r2SCAN+rVV10 gives HgBrCl (space group No. 62) a net spin moment of 0.00 μB per atom.
DFT (r2SCAN) predicts that EuIrSn2 (space group Cmcm) has a net spin moment of 0.00 μB per atom.
DFT (r2SCAN) gives IrSbP (space group No. 198) a net spin moment of 0.00 μB per atom.
DFT (r2SCAN) gives Ag2BaSiSe4 (space group I-42m) a net spin moment of 0.00 μB per atom.
DFT (PBEsol) gives TlCo2Se2 (space group No. 139) (remark: the magnetic order is undecided) a net spin moment of 0.00 μB per atom.
DFT (r2SCAN) predicts that Na2Ca2(O2)3 (space group I213) has a net spin moment of 0.00 μB per atom.
DFT (r2SCAN) predicts that Cd4OF6 (space group No. 111) has a net spin moment of 0.00 μB per atom.
r2SCAN+rVV10 gives Ba3BN3 (space group No. 123) a net spin moment of 0.00 μB per atom.
DFT (r2SCAN) gives half-Heusler LiInGe (space group No. 216) a net spin moment of 0.00 μB per atom.
DFT (r2SCAN) gives MgZr5 (space group No. 166) a net spin moment of 0.00 μB per atom.
PBE0 predicts that Ba2CoO4 (space group P21/c) has a net spin moment of 0.00 μB per atom.
hybrid DFT (HSE06) predicts that LiPO3 (space group I-42d) has a net spin moment of 0.00 μB per atom.